Computed values

When TlGaTe₂ (space group I4/mcm, tetragonal) is calculated with HSE06 hybrid DFT, the theoretical direct band gap is 1.01 eV.